DFT results

Ba2 Bi1 O4 (I4/mmm)
functional: DFT-r2SCAN
unscreened plasma energy of free electrons: 2.81 eV
least unscreened plasma energy over polarisations: 0.15 eV
lowest plasmon: 1.60 eV
interband onset: 2.62 eV
width of clear window above plasmon: 1.02 eV
sunlight absorbed by an opaque piece: 68 %

Ni2 Pt1 (Cmcm)
functional: DFT-r2SCAN
unscreened plasma energy of free electrons: 5.60 eV
least unscreened plasma energy over polarisations: 5.48 eV
plasmonic quality −ε1/ε2 at 633 nm: 0.60
sunlight absorbed by an opaque piece: 28 %
daylight through a 10 nm film: 18 %
width of hyperbolic range: 0.00 eV

Ba1 Pt1 Si1 Sr1 (R3m)
functional: r2SCAN+rVV10
unscreened plasma energy of free electrons: 2.90 eV
least unscreened plasma energy over polarisations: 1.19 eV
lowest plasmon: 10.12 eV
plasmonic quality −ε1/ε2 at 633 nm: 0.73
sunlight absorbed by an opaque piece: 45 %
daylight through a 10 nm film: 54 %

Ge1 P2 S3 Sc6 (C2/m)
functional: DFT-r2SCAN
unscreened plasma energy of free electrons: 4.27 eV
least unscreened plasma energy over polarisations: 4.09 eV
lowest plasmon: 18.28 eV
sunlight absorbed by an opaque piece: 59 %
daylight through a 10 nm film: 43 %
width of hyperbolic range: 0.00 eV

Cu5 Mg7 Y1 (Imm2)
functional: DFT-r2SCAN
unscreened plasma energy of free electrons: 4.11 eV
least unscreened plasma energy over polarisations: 3.80 eV
lowest plasmon: 11.93 eV
plasmonic quality −ε1/ε2 at 633 nm: 1.3
sunlight absorbed by an opaque piece: 25 %
daylight through a 10 nm film: 35 %

Sb2 Si2 Zr5 (Cmce)
functional: DFT-r2SCAN
unscreened plasma energy of free electrons: 2.03 eV
least unscreened plasma energy over polarisations: 1.81 eV
lowest plasmon: 17.29 eV
sunlight absorbed by an opaque piece: 48 %
daylight through a 10 nm film: 31 %
width of hyperbolic range: 0.00 eV

B4 Pt1 Y1 (I4/mmm)
functional: DFT-r2SCAN
unscreened plasma energy of free electrons: 2.73 eV
least unscreened plasma energy over polarisations: 2.55 eV
lowest plasmon: 19.35 eV
sunlight absorbed by an opaque piece: 51 %
daylight through a 10 nm film: 31 %
width of hyperbolic range: 0.00 eV

Bi1 In1 La2 (Cmcm)
functional: r2SCAN+rVV10
unscreened plasma energy of free electrons: 1.80 eV
least unscreened plasma energy over polarisations: 0.79 eV
lowest plasmon: 11.41 eV
sunlight absorbed by an opaque piece: 57 %
daylight through a 10 nm film: 32 %
width of hyperbolic range: 0.00 eV

Pt2 Rh1 Sc3 (Cmmm)
functional: DFT-r2SCAN
unscreened plasma energy of free electrons: 6.33 eV
least unscreened plasma energy over polarisations: 6.21 eV
lowest plasmon: 11.54 eV
plasmonic quality −ε1/ε2 at 633 nm: 0.91
sunlight absorbed by an opaque piece: 36 %
daylight through a 10 nm film: 56 %

Au1 Ga1 In2 (R3m)
functional: DFT-r2SCAN
unscreened plasma energy of free electrons: 7.52 eV
least unscreened plasma energy over polarisations: 7.19 eV
lowest plasmon: 11.22 eV
plasmonic quality −ε1/ε2 at 633 nm: 1.3
sunlight absorbed by an opaque piece: 20 %
daylight through a 10 nm film: 20 %

La1 P1 Rh2 Sn1 (P4/nmm)
functional: DFT-r2SCAN
unscreened plasma energy of free electrons: 3.76 eV
least unscreened plasma energy over polarisations: 3.26 eV
lowest plasmon: 14.32 eV
sunlight absorbed by an opaque piece: 47 %
daylight through a 10 nm film: 30 %
width of hyperbolic range: 0.00 eV

Ir1 La1 Ta1 (P4/nmm)
functional: DFT-r2SCAN
unscreened plasma energy of free electrons: 4.20 eV
least unscreened plasma energy over polarisations: 3.85 eV
lowest plasmon: 13.34 eV
sunlight absorbed by an opaque piece: 48 %
daylight through a 10 nm film: 27 %
width of hyperbolic range: 0.00 eV

Ga1 Mn2 N1 (P6$_3$/mmc)
functional: DFT-r2SCAN
unscreened plasma energy of free electrons: 3.00 eV
lowest plasmon: 13.12 eV
plasmonic quality −ε1/ε2 at 633 nm: 0.02
sunlight absorbed by an opaque piece: 42 %
daylight through a 10 nm film: 25 %
mean interband ε2 from 800 to 2500 nm: 38

YSc6Te8 (Fm-3m)
functional: r2SCAN+rVV10
unscreened plasma energy of free electrons: 3.73 eV
lowest plasmon: 1.49 eV
width of clear window above plasmon: 0.00 eV
sunlight absorbed by an opaque piece: 60 %
daylight through a 10 nm film: 58 %
mean interband ε2 from 800 to 2500 nm: 4.5

Na3AuIn2 (Fd-3m)
functional: DFT-r2SCAN
unscreened plasma energy of free electrons: 2.58 eV
lowest plasmon: 9.05 eV
plasmonic quality −ε1/ε2 at 633 nm: 0.70
sunlight absorbed by an opaque piece: 37 %
daylight through a 10 nm film: 35 %
mean interband ε2 from 800 to 2500 nm: 39

YHf2ZrN4 (Imma)
functional: DFT-r2SCAN
unscreened plasma energy of free electrons: 6.31 eV
least unscreened plasma energy over polarisations: 5.95 eV
lowest plasmon: 2.85 eV
width of clear window above plasmon: 0.15 eV
plasmonic quality −ε1/ε2 at 633 nm: 5.8
sunlight absorbed by an opaque piece: 18 %